1. UO₂Br₂ (uranyl dibromide) [Pnma, #62]: r²SCAN calculated bandgap energy 1.55 eV
2. Ac₃ScTe₆ [R3̄c, #167]: r2SCAN+D4 calculated bandgap energy 1.13 eV
3. LiPSr [P6₃/mmc, #194]: HSE calculated bandgap energy 2.07 eV
4. Cl₅CsSr₂ [I4/mcm, #140]: r2SCAN+rVV10 calculated bandgap energy 5.89 eV
5. AuYbZn [P6₃/mmc, #194]: GGA-PBE calculated bandgap energy 0.00 eV
6. CaO₂ (calcium dioxide) [Pa3̄, #205]: r²SCAN calculated bandgap energy 4.09 eV
7. B₄CrMg [P6/mmm, #191]: r²SCAN calculated bandgap energy 0.00 eV
8. CrCs₂Se₂ [Immm, #71]: HSE calculated bandgap energy 2.75 eV